DFT results

* orthorhombic Cs2LuF5 (Imm2): HSE calculated minimum vertical gap between the valence and conduction bands 8.61 eV